{"compound": "Hf2TiZrO8", "space_group": "P-42m", "method": "SevenNet-l3i5 (machine-learned potential)", "remark": "doubtful: the cell and its end members may not have kept one structure", "energy relative to the composition-weighted average of Hf₃ZrO₈ and Ti₃ZrO₈ in their P4̄2m forms [meV atom⁻¹]": -28.59}